First-principles data

Sr2MnS3 (Pnma); r²SCAN; √⟨u_a²⟩ of Sr at 298 K 0.103 Å; b-axis RMS displacement of Sr at 298 K 0.092 Å; root-mean-square displacement of strontium along the c axis at 298 K 0.104 Å; √⟨u_a²⟩ of Mn at 298 K 0.095 Å; b-axis RMS displacement of Mn at 298 K 0.094 Å; root-mean-square displacement of manganese along the c axis at 298 K 0.101 Å
Zr₂Pt₂InSb (I4̄2d, #122), electrons as charge carriers; HSE06 with spin–orbit coupling; thermopower at 600 K for a doping level of 1e+18 cm⁻³ -666 uV/K; thermopower at 600 K for a doping level of 1e+19 cm⁻³ -468 uV/K; thermopower at 600 K for a doping level of 1e+20 cm⁻³ -271 uV/K; thermopower at 600 K for a doping level of 1e+21 cm⁻³ -94 uV/K
Cu3Ti-type Cu₃Sn; PBEsol with spin–orbit coupling; temperature coefficient of resistivity at 300 K 0.35 % per K; ρ(77 K) 1.1 μΩ·cm; resistivity of a 8 nm nanowire along the most favorable of the three axes at 300 K 16 μΩ·cm; current-weighted average electron MFP ⟨ℓ⟩ at 300 K 17 nm; Drude relaxation time at 300 K 15 fs; electronic thermal conductivity κe at 300 K estimated using the Wiedemann-Franz law 120 W m⁻¹ K⁻¹
SrScO(AsO₄) (C2/c, #15), 300 K; r²SCAN; κL 2.7 W m⁻¹ K⁻¹; monoisotopic lattice thermal conductivity 2.7 W m⁻¹ K⁻¹; lattice thermal conductivity κL for 100 nm grains 2.3 W m⁻¹ K⁻¹; lattice contribution to the thermal diffusivity 1.2 mm²/s; heat capacity at constant volume (Cv) 2.28 MJ/(m³ K); heat-capacity-weighted anharmonic linewidth-to-frequency ratio in percent 3.4
Tl₂Au₄S₃ (Pmmn, #59), 300 K; r²SCAN; κ-weighted median phonon group velocity for transport along the least conductive direction 0.69 km/s; κ-weighted median phonon lifetime for transport along the least conductive direction 8.6 ps
CaLaMgNbO₆ (Cm, #8); r²SCAN (remark: signs depend on the cell's orientation); d31 coefficient -1.3 pC/N; d32 coefficient -0.3 pC/N; d33 coefficient 0.0 pC/N; d35 coefficient -2.6 pC/N
Al2Te2Se (Imm2), at 600 K; r2SCAN+rVV10; frequency ω at which the normalized cumulative κL of 100 nm grains reaches 50% 49 1/cm; frequency ω at which the normalized cumulative κL of 100 nm grains reaches 90% 99 1/cm
Y2CH2 (P-3m1), holes; r2SCAN with spin–orbit coupling (remark: The undoped crystal's own electrons and holes change the coefficient by 10 μV/K or more up to 10²⁰ per cm³ at 300 K, up to 10²⁰ at 600 K and up to 10²⁰ at 900 K, and the second set's often at heavier doping and lower temperature too. Those values, of which some even have their sign reversed, hang on the overlap, and on giving electrons and holes the same relaxation time. r2SCAN can close a real gap. HSE06 gives these bands no gap); maximum power factor per unit relaxation time (PF/τ) at 300 K 0.55 ×10¹⁰ W/(m K² s); maximum power factor per unit relaxation time (PF/τ) at 600 K 1.5 ×10¹⁰ W/(m K² s); maximum power factor per unit relaxation time (PF/τ) at 900 K 2.6 ×10¹⁰ W/(m K² s)
C₁₀H₁₂FeN₆O₂PdS₄ (P1̄, #2); r2SCAN+rVV10; average on-site harmonic force constant for iron 158 N/m; average on-site harmonic force constant for palladium 185 N/m; average on-site harmonic force constant for carbon 790 N/m; average on-site harmonic force constant for oxygen 483 N/m; average on-site harmonic force constant for nitrogen 617 N/m; average on-site harmonic force constant for hydrogen 230 N/m
Ce₂O₃ (P3̄m1, #164); r2SCAN+U; specific isochoric heat capacity cv at T = 298 K 0.328 J/g·K
K₂CdSb(SH)S₃ (P1̄, #2); r2SCAN+rVV10; maximum phonon wavenumber 2617 1/cm; first moment of the normalized phonon density of states 264 1/cm; Debye temperature from the mean phonon frequency 507 K; maximum phonon gap 2048 1/cm; zero-point energy correction 49.1 meV atom⁻¹; specific isochoric heat capacity cv at T = 298 K 0.452 J/g·K
C₄H₁₄F₅InN₂ (Ibam, #72), electrons as charge carriers; r2SCAN with spin–orbit coupling; thermopower at 300 K for a doping level of 1e+18 cm⁻³ -556 uV/K; thermopower at 300 K for a doping level of 1e+19 cm⁻³ -359 uV/K; thermopower at 300 K for a doping level of 1e+20 cm⁻³ -174 uV/K; thermopower at 300 K for a doping level of 1e+21 cm⁻³ -45 uV/K